Calculated properties

With r2SCAN+rVV10, we obtain for NbF4 (I4/mmm, No. 139) a magnetization M of 0.00 μB/atom.
Calculations on Mn5Al8 (I-43m, No. 217) with DFT-r2SCAN yield a magnetization M of 0.00 μB/atom.
Calculations on CsSi21As3 (Pm, No. 6) with DFT-r2SCAN yield a magnetization M of 0.00 μB/atom.
Calculations on CsHf3Ru3Ir8Sb2 (P4/mmm, No. 123) with DFT-r2SCAN (remark: the magnetic order is undecided) yield a magnetization M of 0.00 μB/atom.
Calculations on Er6Mg23 (Fm-3m, No. 225) with DFT-r2SCAN (remark: 4f moments left out) yield a magnetization M of 0.00 μB/atom.
With DFT-HSE06, we obtain for ordered PtSe0.5S0.5 (P-4, No. 81) a magnetization M of 0.00 μB/atom.
With r2SCAN+rVV10, we obtain for Lu2SnS4 (Pnma, No. 62) a magnetization M of 0.00 μB/atom.
Calculations on Zr3C2Bi3 (C2/m, No. 12) with DFT-r2SCAN yield a magnetization M of 0.00 μB/atom.